compound  symmetry  system  measured  functional  remark  result
LiC  Immm  $\mathrm{Ca_{Li}}$ center, on 1 of 16 sublattice sites  -  optB86b-vdW  doubtful: it includes the strain energy of another functional's geometry  ΔE$_{sub}$ 0.86 eV
3R-WSe$_2$  -  -  WSe2 (P63/mmc): static permittivity 16 (in the basal plane)  PBE+D3(BJ)  -  static dielectric constant κ 13.4
Ga$_3$Fe  P4$_2$/mnm  (0 0 1) slab, slab thickness = 16.2 Å  -  DFT-LDA  -  work function Φ 4.68 eV
PtHg2GaPb2  R-3m  Al substituting for Pt, 1 in 4  -  DFT (PBE)  -  ΔE$_{sub}$ 0.97 eV
CoIrSi$_2$  P2$_1$  (0 0 1) slab, slab thickness = 9.2 Å  -  DFT (PBE)  -  specific surface energy 1.48 J m-2
ZnCd$_2$Cl$_6$  C2/m  2D sheet, 2L  -  HSE06@PBE  -  E$_{vac}$ − E$_{CBM}$ 3.70 eV
D03 Cu3Al  Fm-3m  Pt substituting for Cu (next to 4 Al and 4 Cu), 1 in 24  -  DFT (PBE)  doubtful: it includes the strain energy of another functional's geometry  ΔE$_{sub}$ -1.23 eV
HfSSe  P3m1  2D sheet, 1-layer  -  PBE+D3(BJ)  -  IP 5.73 eV